Simulation summary

transition-state theory on ωB97M-V//r2SCAN+rVV10 run on a-SiO2 with an OH site density of 4.1 sites/nm², reaction Mo(CO)6 → Mo(CO)5* + CO at a full inhibitor layer of trimethoxy(propyl)silane (bound by Si(nPr)(OMe)3 + H* → SiC5H13O2* + CH4O; 2.8 per nm²), 1.45 nm² cell, gas at 10 Pa (remark: not checked against measurements; from a constrained structure, not a true saddle; one patch of a glass that a learned potential made; the final products' energy is unknown; the slab has a lower form; with estimated vibrations) finished: log10 of the net rate per site in s⁻¹, ignoring competing reactions (150 °C) = -38.6, log10 of the net rate per site in s⁻¹, ignoring competing reactions (250 °C) = -31.3, log10 of the net rate per site in s⁻¹, ignoring competing reactions (350 °C) = -26.3
transition-state theory on HSE06-D3(BJ)//r2SCAN+rVV10 run on amorphous Si3N4, surface groups: 4.3 NH2/nm² + 4.3 NH/nm², reaction C6H4N3* + H* → benzotriazole at a full inhibitor layer of benzotriazole (bound by benzotriazole + NH2* → C6H4N3* + NH3; 3.4 per nm²), 1.16 nm² cell (remark: r2SCAN+rVV10 missed its lab check on layers' densities and losses; its edge-sharing tetrahedra may be unusually reactive; one patch of a glass that a learned potential made; the loss may only thin the layer; the products lie above the transition state; the saddle may be that of another motion; the slab has a lower form) finished: log10 of the net rate per site in s⁻¹, ignoring competing reactions (150 °C) = -30.2, log10 of the net rate per site in s⁻¹, ignoring competing reactions (250 °C) = -21.1, log10 of the net rate per site in s⁻¹, ignoring competing reactions (350 °C) = -15.0, log10 of the net rate per site in s⁻¹, ignoring competing reactions (450 °C) = -10.7
transition-state theory on rev-vdW-DF2//r2SCAN+rVV10 run on bare W(110) surface, reaction Hf(NMe2)4 → Hf(NMe2)3* + NMe2* (Hf(NMe2)4 = tetrakis(dimethylamido)hafnium) at a full inhibitor layer of hexanethiol (bound by HexSH → C6H13S* + ½ H2; 6.1 per nm²), 1.48 nm² cell, gas at 10 Pa (remark: not checked against measurements; from a constrained structure, not a true saddle; the final products' energy is unknown; the inhibitors move aside, over an unknown barrier; with estimated vibrations) finished: log10 of the net rate per site in s⁻¹, ignoring competing reactions (150 °C) = -161.0, log10 of the net rate per site in s⁻¹, ignoring competing reactions (250 °C) = -131.5, log10 of the net rate per site in s⁻¹, ignoring competing reactions (350 °C) = -111.5
transition-state theory on r2SCAN+rVV10 run on a-Al2O3 with an OH site density of 7.2 sites/nm², reaction O-H* + AlMe2(OiPr) → O-AlMe2* + iPrOH (AlMe2(OiPr) = isopropoxodimethylaluminium) at a full inhibitor layer of acetic acid (bound by AcOH + OH* → C2H3O2* + H2O; 5.4 per nm²), less one molecule per cell,, 1.11 nm² cell, gas at 10 Pa (remark: not checked against measurements; one patch of a glass that a learned potential made; the reference layer relaxed to a lower form; the slab has a lower form; with estimated vibrations) finished: log10 of the net rate per site in s⁻¹, ignoring competing reactions (150 °C) = -7.2, log10 of the net rate per site in s⁻¹, ignoring competing reactions (250 °C) = -4.6, log10 of the net rate per site in s⁻¹, ignoring competing reactions (350 °C) = -4.5
transition-state theory on r2SCAN+rVV10 run on bare Ru(0001) surface, reaction Hf(NMe2)4 → C8H23HfN4* + H* (by C-H scission; Hf(NMe2)4 = tetrakis(dimethylamido)hafnium) at a full inhibitor layer of 1-hexyne (bound by BuCCH → C6H9* + ½ H2; 6.3 per nm²), less one molecule per cell,, 1.57 nm² cell, gas at 10 Pa (remark: not checked against measurements; from a constrained structure, not a true saddle; the final products' energy is unknown; with estimated vibrations) finished: log10 of the net rate per site in s⁻¹, ignoring competing reactions (150 °C) = -43.2, log10 of the net rate per site in s⁻¹, ignoring competing reactions (250 °C) = -36.2, log10 of the net rate per site in s⁻¹, ignoring competing reactions (350 °C) = -31.4
transition-state theory on ωB97M-V//r2SCAN+rVV10 run on amorphous HfO2 with 6.7 OH per nm², reaction O-H* + Hf(OtBu)4 → O-Hf(OtBu)3* + tBuOH (Hf(OtBu)4 = tetrakis(tert-butoxo)hafnium) at a full inhibitor layer of acetylacetone (enol) (bound by Hacac + OH* → C5H7O2* + H2O; 3.3 per nm²), less one molecule per cell,, 1.19 nm² cell, gas at 10 Pa (remark: not checked against measurements; a surface atom is drawn up, over an unknown barrier; an unconfirmed saddle; crowded by its periodic images; one patch of a glass that a learned potential made; with estimated vibrations) finished: log10 of the net rate per site in s⁻¹, ignoring competing reactions (150 °C) = -19.9, log10 of the net rate per site in s⁻¹, ignoring competing reactions (250 °C) = -17.7, log10 of the net rate per site in s⁻¹, ignoring competing reactions (350 °C) = -16.1